{"compound": "Ir(C₂H₄) on CO-precovered Ir(111) (3.9 CO/nm²)", "system": "in-plane cell area 1.03 nm²", "method": "rev-vdW-DF2", "minimum Ir-Ir bond length between adsorbate and surface [Å]": 2.45, "r_max(Ir–C), adsorbate-internal bonds [Å]": 2.12, "C–H bond length in the adsorbate [Å]": 1.09, "d(C–C) in the adsorbate [Å]": 1.43}